Computed values

[r²SCAN-D4//ωB97X-D3(BJ)] gas-phase reaction C6H5NH2 + Si(OH)3(Si(OH)3) → SiH(OH)3 + Si(OH)3(NHC6H5), second reactant: a molecular model of an oxygen vacancy, which is an Si-Si bond; surface modeled: silica (remark: not checked against measurements): enthalpy barrier at 298 K with respect to the free reactants on the singlet potential energy surface = 107.2 kJ mol⁻¹
[PBE0-D3(BJ)] gas-phase reaction BMe2(OiPr) → BHMe2 + Me2CO (remark: not checked against measurements): one-step activation enthalpy at 298 K = 200.5 kJ mol⁻¹, activation entropy ΔS‡ at T = 298 K and p = 1 bar for a single step = -6 J/(mol K)
[PBE0-D3(BJ)] gas-phase reaction ZnCl(NiPr2) → ZnHCl + iPrN=CMe2 (remark: not checked against measurements): one-step activation enthalpy at 298 K = 163.3 kJ mol⁻¹, activation entropy ΔS‡ at T = 298 K and p = 1 bar for a single step = -14 J/(mol K)
[PW6B95-D3(BJ)//ωB97X-D3(BJ)] the gas-phase reaction Ru(EtCp)(dmpd) + Si(OH)4 → Ru(OSi(OH)3)(dmpd) + EtCpH, second reactant: a molecular model of a silanol, in a model with no Si-H; surface modeled: silica; EtCpH: 1-ethylcyclopentadiene, dmpd: 2,4-dimethylpentadienyl (remark: not checked against measurements; the saddle lies below the separated products; part of the path wasn't followed, so the barrier may be higher): enthalpy barrier at 298 K with respect to the free reactants on the singlet potential energy surface = 149.8 kJ mol⁻¹
[ωB97M-V//PBE0-D3(BJ)] gas-phase reaction AlCl2(NHEt) → AlHCl2 + HN=CHMe (remark: not checked against measurements; the saddle lies below the separated products): one-step activation enthalpy at 298 K = 143.5 kJ mol⁻¹, Gibbs free energy of activation at 298 K and 1 bar (one step) = 147 kJ mol⁻¹, Gibbs free energy of activation at 500 K and 1 bar (one step) = 149 kJ mol⁻¹, Gibbs free energy of activation at 700 K and 1 bar (one step) = 151 kJ mol⁻¹
[PBE0-D3(BJ)//ωB97X-D3(BJ)] gas-phase silylation Mo(CH2CHCH2)Cp(CO)2 + Si2H6 → Mo(SiH3)Cp(CO)2 + SiH3CH2CHCH2 (remark: not checked against measurements): enthalpy barrier at 298 K with respect to the free reactants on the singlet potential energy surface = 177.8 kJ mol⁻¹
[PW6B95-D3(BJ)//ωB97X-D3(BJ)] the gas-phase reaction MoOF4 + HOSiH2OSiH2OH → MoO(OSiH2OSiH2OH)F3 + HF, second reactant: a molecular model of a pair of neighbouring silanols; surface modeled: silica (remark: not checked against measurements; a proton relay through the neighboring OH wasn't searched, and can be far lower): enthalpy barrier at 298 K with respect to the free reactants on the singlet potential energy surface = -1.7 kJ mol⁻¹
[r²SCAN-D4//PBE0-D3(BJ)] gas-phase reaction Li(iPr-amd) + H2O → Li(OH) + HiPr-amd, iPr-amd: N,N'-diisopropylacetamidinato (remark: not checked against measurements; the saddle lies below the separated products; the reactants first form a complex; the barrier from the reactants' complex may be much higher): Δ‡H (one step, 298 K, from separated reactants) = -71.8 kJ mol⁻¹
[PBE0-D3(BJ)] gas-phase reaction Hf(NMe2)3(OEt) → Hf(NMe2)3(OH) + C2H4 (remark: not checked against measurements): one-step activation enthalpy at 298 K = 273.0 kJ mol⁻¹, activation entropy ΔS‡ at T = 298 K and p = 1 bar for a single step = -7 J/(mol K)
[PBE0-D3(BJ)] gas-phase reaction Bi(NMe2)3 + HF → BiF(NMe2)2 + HNMe2 (remark: not checked against measurements; the saddle lies below the separated products; the reactants first form a complex; the barrier from the reactants' complex may be much higher): Δ‡H (one step, 298 K, from separated reactants) = -68.1 kJ mol⁻¹, entropy of activation at 298 K and 1 bar (elementary step, from separated reactants) = -143 J/(mol K)
[PW6B95-D3(BJ)//ωB97X-D3(BJ)] the gas-phase reaction Hf(CH3)2Cp2 + Si(OH)(OSiH3)3 → Hf(OSi(OSiH3)3)(CH3)2Cp + CpH, second reactant: a molecular model of a lone silanol; surface modeled: silica (remark: not checked against measurements; part of the path wasn't followed, so the barrier may be higher): enthalpy barrier at 298 K with respect to the free reactants on the singlet potential energy surface = 54.8 kJ mol⁻¹
[r²SCAN-D4//ωB97X-D3(BJ)] the gas-phase abstraction SiCl(CH3)3 + H → Si(CH3)3 + HCl (remark: the same calculation in ωB97M-V missed its lab check on activation energies): doublet TS enthalpy relative to isolated reactants (T = 298 K) = 56.6 kJ mol⁻¹